Simulation summary

We ran RPBE on rescaled r2SCAN geometries on a substrate-free layer, 1.83 nm thick, parallel to the (110) plane of titanium aluminide [P4/mmm, tetragonal] (13 atomic layers thick, Al-terminated on both sides, indices refer to the four-atom unit cell) (remark: not checked against measurements) and found that its formation energy per atom relative to the bulk compound at 0 K (chemical potential of excess atoms taken from aluminum metal) is 0.129 eV per atom and its excess energy per unit nominal surface area at 0 K with metallic aluminum as the reference for surplus atoms is 1.15 J/m².
We ran r2SCAN on r2SCAN+rVV10 geometries on an O atom (in a molecule with no bond to the surface; bonded to H and C; accepting an H bond from O, donating an H bond to O) of intact adsorbed MeOH on TiN(111), with a full layer of O in the places of the next N, and H on one O in three (coverage 1.08 per nm²) (remark: an idealized termination; the hole is probably overscreened in this small cell) and found that its Q_Bader of O (final state, incl. core-hole charge) is -0.76 e and its adsorbate Bader electron gain in the core-hole state (overstates charge transfer) is 0.31.
We ran PBEsol on r2SCAN geometries on one impact of a neutral 50 eV Ar atom on α-quartz SiO2(0001) bearing 9.7 nm⁻² geminal silanols, OH-to-Cl exchanged at 6.3 nm⁻² (normal incidence, aimed 0.1 Å from the highest Si atom, on a line passing 1.97 Å from Cl 2.7 Å above the top and 1.32 Å from H 1.7 Å above the top, slab at 0 K) (remark: not checked against measurements; a longer run might end differently; one trajectory, not a mean) and found that its lasting change in total energy on going from the undisturbed target and free incident particle to the relaxed target plus any departed particles at rest is 3.25 eV.
When a bilayer of α-In2Se3-type Al2Se3 (fourfold side down) on α-In2Se3-type Al2Se3 (fourfold side up) sliding from AcBbA BaAcB to AcBbA CbBaC stacking (stacking listed bottom to top, anions in uppercase) is calculated with rev-vdW-DF2 (remark: not checked against measurements; sensitive to the choice of valence shells; a change to the β form may be easier than sliding), the sliding barrier (out of AcBbA CbBaC stacking) is 16.16 meV per unit cell, the sliding barrier per area (out of AcBbA CbBaC stacking) is 1.316 meV/Å² and the sliding barrier (out of AcBbA BaAcB stacking) is 12.13 meV per unit cell.
We ran r2SCAN molecular dynamics on one impact of a neutral 75 eV Ar atom on Si(100)-(2×1):Br with one Br per dimer Si atom (vertical incidence, aimed 0.1 Å from the highest Si, line passing 0.77 Å from an Br at z = +2.1 Å and 0.10 Å from an Si at z = 0 (z up from the top), slab 0 K) (remark: not checked against measurements; the total energy wasn't well conserved; one trajectory, not a mean) and found that its kinetic energy Ek of Ar after scattering from the surface is 3.51 eV, its percentage of initial kinetic energy retained by the reflected argon is 4.7 %, its kinetic energy of the Br ejected from the front is 7.74 eV, its kinetic energy of the SiBr ejected from the front is 1.14 eV and its rotational and vibrational kinetic energy of the SiBr ejected from the front (as it comes clear) is 1.06 eV.
When the reaction Ni(tmeda)Cl2* → NiCl2* + tmeda* on Ni/Si-terminated NiSi(111) precovered with 2.6 N(CH3)2 per nm² (1.54 nm² cell, tmeda: tetramethylethylenediamine) is calculated with harmonic transition-state theory on RPBE//rev-vdW-DF2 (remark: the path may rise further; any barrier to entering the layer is left out; only an estimate, as no saddle converged; may be too fast, as any rise to the separated fragments isn't counted; may be bound too weakly, as this method favours another spin), the common logarithm of the reaction probability per surface collision from the gas phase at 300 °C, layer blocking not included is -21.3.
When the C_Si defect near the SiO2/4H-SiC interface, polar-face model 3 (5.8 Å into the 4H-SiC from interface 1, the Si face, (0001), of 4H-SiC against SiO2, at a site bonded to 4 C, Fermi level at the VBM of 4H-SiC, against graphite and Si) is calculated with DFT (r2SCAN) (remark: one site in one model; not checked against measurements), the formation energy for a defect charge of 0 is 3.67 eV.
When the etch step (*Si)SiF3 + *Ge-F → *Si-*Ge + SiF4(g), where the two that stay were already bonded before the step (SiF4 leaving, with a neighbour's F; once the site has reacted with 2 F2) on Si0.5Ge0.5(100)-2×1 with one F saturating the dangling bond of each dimer atom (before its 2.33 Å bond breaks, the reacting Si has bonded neighbors F at 1.56, 1.58, 1.60 Å and Si at 2.33 Å, simulation cell area 1.22 nm²) is calculated with r2SCAN+rVV10 (remark: one random arrangement of the alloy), the Si-F distance at the transition state (a bond that the reaction forms) is 1.80 Å, the scissile Ge–F bond length in the transition structure is 1.99 Å and the TS bond distance of the Si–Si bond cleaved in the reaction is 2.58 Å.
When an O atom (bonded to 3 Ga; 2.89 Å from the defect) at an O vacancy holding one H (charge +1; as H on metal; the missing O was bonded to 1 Ga and 3 Zn; nearest metals Ga at 1.8 Å, Zn at 2.1 Å, Zn at 2.6 Å, Zn at 2.8 Å and Ga at 3.2 Å) in amorphous Ga-Zn oxide (Ga:Zn = 1:5) is calculated with HSE06 on r2SCAN geometries (remark: such values missed their lab check; a learned potential made the glass), the ¹⁷O quadrupole coupling constant (C_Q) is 5.30 MHz.
When Ag on the Ga site in beta-gallium oxide (charge +2, on the Ga site with 6 O at 1.94 to 2.07 Å, atom: Ag with 6 O at 1.99 to 2.05 Å, part of the defect) is calculated with DFT (r2SCAN), the Ag Bader charge q (ground state) is 1.48 e.
We ran r2SCAN ΔSCF on r2SCAN+rVV10 geometries on an F atom (bonded to 3 La of the surface) of reacted HF (split into F (on La) and H (on O)) on adsorbate-free hexagonal La2O3(0001) (coverage = 0.83/nm2) (remark: its lab check passed, but had no case like this; other products may be lower; a little less sure, as it converged slowly) and found that its F 1s binding energy (referenced to the vacuum level of the adsorbate-free surface, calibrated to one measured line) is 688.00 eV.
When Co on a lattice site in cubic diamond (carbon) (charge state -2, 3 unpaired electrons, free-carrier scattering neglected, defect concentration 1 × 10²⁰ cm⁻³) is calculated with r2SCAN + T-matrix and Boltzmann transport (remark: this method missed its lab check on dopants that give free carriers; leaves out scattering by the defect's spin or reorientation), the lattice thermal conductivity κL at 200 K is 992 W/(m K), the lattice thermal conductivity κL at 400 K is 487 W/(m K) and the lattice thermal conductivity κL at 600 K is 415 W/(m K).